First-principles data

| Formula | Case | Theory | Remark | Infrared intensity (per cell, summed over both in-plane directions) [km/mol] |
|---|---|---|---|---|
| amorphous SiO$_{2}$ with 4.1 OH/nm² | band of the antisymmetric C-H stretch of CH2 bonded to C and N (the lower in wavenumber of 2 such; one mode per cell) at the reacting site before the step O-H* + (O)2Hf(NEtMe)2* → (O)3Hf(NEtMe)* + HNEtMe (earlier: Hf(NEtMe)4 binds at O-H and loses NEtMe as HNEtMe, then the grafted group loses NEtMe as HNEtMe to another O-H), in-plane cell area of 1.5 nm² | GGA-PBEsol | not checked against measurements; one small patch, and a learned potential made the glass; rough, from few k-points | 50 |